First-principles data

According to r²SCAN, Co$_{6}$GaSn [P4/mmm] has a lattice mismatch strain on InP(001) (best symmetry-preserving match) of 2.6 %, a minimal coincident interface area (MCIA) with InP(001) at 2% tolerance of 175 Å², a misfit strain ε on the InP(001) substrate (optimal simple match with symmetry preserved) of 2.6 % and an ε$_{misfit}$ on InP(001) (best simple lattice match) of 2.6 %.